| compound | space group | system | measured | functional | calculated minimum direct band gap [eV] |
|---|---|---|---|---|---|
| scandium selenide Sc₂Se₃ | R3̄m, No. 166 | two-dimensional (2D) nanosheet, 3L | bulk Sc2Se3 (Fddd): band gap 2.13 eV | sX-LDA | 2.634 |